Al in #225, decohesion at a (111) layer of interstitial boron atoms, 1 B per 4 primitive in-plane unit cells (planar density 3.63 × 10¹⁴ cm⁻²), electrically neutral cell, fracture plane between layers initially 2.30 Å apart | PBEsol on rescaled r²SCAN geometries (remark: not checked against measurements) | change in the rigid work of separation per B atom (from the pure crystal's): 1.05 eV | peak traction (in rigid separation, estimated at r2SCAN's peak opening): 16.1 GPa | relative change in the peak traction (from the pure crystal's, estimated at r2SCAN's peak opening): 32.7 %